Compound, Symmetry, System, Method, Remark, Result
CsErZnTe3, Cmcm, (010) surface, r2SCAN+rVV10, -, surface formation energy 0.30 J/m2
MgCrO4, Cmcm, -, "HSE06, on the structure from r2SCAN", -, ion-clamped dielectric constant from the HSE06 hybrid functional 3.34
ordered InAs0.25P0.75, Amm2, -, r2SCAN+rVV10, -, ΔHf -0.35 eV per atom
Fe4NiLi3O8, P1, -, r2SCAN+U, -, crystal density 4.94 g/cm³; energy above the convex hull of competing phases 36 meV per atom
MoAlO4, Cmmm, -, r2SCAN+U, -, bulk elastic modulus 246 GPa
Fe4Si, I4/m, -, DFT (r2SCAN), -, ΔHf -0.12 eV per atom
AuLaO2, R-3m, -, DFT (r2SCAN), -, shear modulus G 20 GPa; E 55 GPa
InZn2AgPo4, I-42m, -, DFT (r2SCAN), -, ΔHf -0.25 eV per atom
Ba2GeP2, P21/c, -, hybrid DFT (HSE06), -, calculated VBM–CBM gap 0.94 eV
Ga2TeS2, Cc, (010) surface, r2SCAN+rVV10, -, surface formation energy 0.47 J/m2
Ta4N5, I4/m, -, DFT (r2SCAN), -, shear modulus G 183 GPa; E 460 GPa
V3Fe2CuO12, P-1, -, r2SCAN+U, -, bulk elastic modulus 77 GPa
Ga6La4O15, Ima2, -, r2SCANh, without LO-TO splitting, top zone-centre optical mode 770 cm^-1
Sc5Ge3, P6_3/mcm, (0001) surface, DFT (r2SCAN), -, vacuum work function 2.63 eV
Ni3Zn3Bi4O16, P2_1/c, -, r2SCAN+U, -, crystal density 7.49 g/cm³; energy above the convex hull of competing phases 107 meV per atom; DOS at the Fermi level 0.02 per eV per atom
Fe2SiSe4, Pnma, -, DFT (r2SCAN), -, total magnetic moment per atom 0.00 μB per atom